Compound; Space group; System; Method; Remark; Result
Si–N bond scission by NH4⁺/HF2⁻ in water for the SiF3-N(SiH3)2 cluster model of silicon nitride; -; 3 further explicit waters, etchant at 1 mol/L, its parts already together, associative path; PBE0-D3(BJ)/SMD//B3LYP-D4; this method missed its lab check; "ΔG_TS4 relative to the sum of the isolated reactants (Si-N scission, T = 25 °C) -36.4 kJ/mol; product-complex free energy at 25 °C, referenced to the free reactants -57.6 kJ/mol"
NbSi2; P6222; free-standing 0.88 nm thick (0001) film, 4 atomic layers, 300 K, current along [10-10]; RPBE on rescaled r2SCAN geometries; not checked against measurements; "ballistic conductance per unit width 6.90 G₀/nm; Sharvin conductance per unit area 0.604 ×10¹⁵ S/m²; bulk-normalized ballistic conductance per area 1.76; (σ/τ)/(σ/τ)_bulk at equal constant τ 1.53"
Si0.5Ge0.5(100), with OH on each dimer's Si and H on its Ge, on alternate sides of the row; -; "band of the Ge-H stretch of GeH bonded to two Ge and Si (mixed with the Ge-H stretch of GeH bonded to Ge and two Si; one mode per cell), 1.2 nm² cell"; rev-vdW-DF2; "not checked against measurements; one random arrangement of the alloy"; absolute IR intensity A per cell (E-field perpendicular to the surface) 63 km/mol
otherwise H-covered Si(001)-2×1; -; reaction SiH3CH3(g) → SiH3* + CH3* (dissociative adsorption) at the two atoms of one dimer (bare Si and bare Si), 2.36 nm² cell; transition-state theory on r2SCAN+rVV10; this method missed its lab check on barriers; "log₁₀ of the first-order rate constant for reaction from the adsorbed state, in s⁻¹, at 800 °C 6.8; log₁₀ of the first-order rate constant for reaction from the adsorbed state, in s⁻¹, at 1000 °C 7.7"